Calculated properties

Compound	Symmetry	System	Functional	Phonon thermal conductivity in the a direction inside one 100 nm grain [W/mK]	Lattice contribution to the thermal conductivity along b within one grain of size 100 nm [W/mK]	Single-grain lattice thermal conductivity κ$_{l}$ (c axis, 100 nm grain) [W/mK]
tetragonal BaZrN$_{2}$	P4/nmm, no. 129	temp. 300 K	DFT (r2SCAN)	4.6	4.6	2.2